DFT results

A C atom (bonded to 2 H and 2 C) of intact adsorbed CpH on bare Mo(110) (coverage 0.89 per nm²) was studied in PBEsol ΔSCF on r2SCAN+rVV10 geometries (remark: not checked against measurements), where its core-level C 1s binding-energy shift (relative to C bonded to 2 H and 2 C in gaseous CpH, after adding the adsorbate-free surface's work function) equals -1.39 eV. Within r2SCAN ΔSCF on r2SCAN+rVV10 geometries, a C atom (in a molecule with no bond to the surface; bonded to H and 2 C; one of 5 alike) of intact adsorbed aniline on H-covered Ru(0001) (θ = 1 ML, fcc sites) (θ = 0.99 nm⁻²) (remark: not checked against measurements) is found to have a core-level C 1s binding-energy shift (relative to C bonded to H and 2 C in gaseous aniline, a mean over 5 such atoms, after adding the adsorbate-free surface's work function) of -1.08 eV, an initial-state part of the C 1s shift (relative to C bonded to H and 2 C in gaseous aniline, a mean over 5 such atoms, after adding the adsorbate-free surface's work function) of 0.74 eV and a final-state (screening) part of the C 1s shift (relative to C bonded to H and 2 C in gaseous aniline, a mean over 5 such atoms, after adding the adsorbate-free surface's work function) of -1.82 eV.